Computed values

When Pd substituting for Ag (PdAg) in tetragonal InAgY₄ [P4/mmm, no. 123] (1-in-4 replacement) is calculated with r2SCAN, the energy of substitution is -1.06 eV.
We ran PBEsol on Cd substituting for Ga (CdGa) in tetragonal GaMg₈ [I4/mmm, no. 139] (1-in-8 replacement) and found that its energy of substitution is 0.05 eV.
When the monoclinic HfCs₂Cl₄Br₂ (100) surface [C2/m, no. 12] (film thickness 19.1 Å) is calculated with HSE06, the surface formation energy is 0.08 J/m^2.
When a neutral Cr-on-Hf antisite in HfTiCr4 [F-43m] (24-atom cell, from the pure elements) is calculated with SCAN+rVV10 (remark: doubtful: it includes the strain energy of another functional's geometry), the E_form is 1.88 eV.
We ran r2SCAN+rVV10 on the rhombohedral W₄C₃ (112̄0) surface [R3̄m, no. 166] (film thickness 6.0 Å) and found that its E_vac − EF is 4.60 eV.
When the hexagonal Al₂Fe₃Si (101̄0) surface [P6₃/mmc, no. 194] (film thickness 8.3 Å) is calculated with HSE06, the net spin moment is 1.20 μ_B/atom.
We ran HSE06 on a neutral Ba-site vacancy (VBa) in hexagonal AlBa₃N₃ [P6₃/m, no. 176] (cell size N_atoms = 42) and found that its computed HOMO-LUMO gap is 0.117 eV and its largest atomic spin magnetic moment is 0.640 Bohr magnetons.
We ran LDA on monoclinic MoYN₃ [P2₁/m, no. 11] (remark: doubtful) and found that its hole effective mass mh* harmonically averaged over directions is 0.717 mₑ.
We ran LDA on the tetragonal Al₂Pt₃Nb (101) surface [P4/mmm, no. 123] (film thickness 10.9 Å) and found that its computed electronic band gap is 0.00 eV.
We ran PBEsol on the monoclinic Nb₃Hf₂C₂N₃ (100) surface [C2/m, no. 12] (film thickness 4.6 Å) and found that its E_vac − EF is 4.69 eV.
We ran LDA on Ta substituting for Hf in CsRbAg2HfSe4 [P2] (1 in 4) (remark: doubtful: it includes the strain energy of another functional's geometry) and found that its energy of substitution is 2.86 eV.
We ran MS0 on the triclinic GaZn₃Sr₃ (110) surface [P1̄, no. 2] (film thickness 8.4 Å) (remark: doubtful: it includes the strain energy of another functional's geometry) and found that its surface formation energy is 0.69 J/m^2.
When a sheet of VPtSe3Te [Pm] (2 layers) is calculated with optB86b-vdW (remark: doubtful), the E_vac − EF is 5.11 eV.
When a neutral Al interstitial (Alᵢ) in rhombohedral Al₄Pd₂RuLa [R3̄m, no. 166] (supercell size: 32 atoms, reference: pure elements) is calculated with r2SCAN+SOC (remark: doubtful: it includes the strain energy of another functional's geometry), the E_form is 0.63 eV.
We ran r2SCAN on monoclinic PtIr₈ [C2/m, no. 12] and found that its lattice constant a is 9.046 Å, its b lattice parameter is 8.184 Å, its lattice parameter c is 3.846 Å, its density is 22.33 g cm⁻³, its average nearest-neighbor distance is 2.687 Å and its mean bond length at the Pt site for 12-fold coordination is 2.750 Å.
When a 2D form of trigonal NiMn₂O₈ [P3̄, no. 147] (number of layers: 1) is calculated with r2SCAN, the largest atomic spin magnetic moment is 1.494 Bohr magnetons.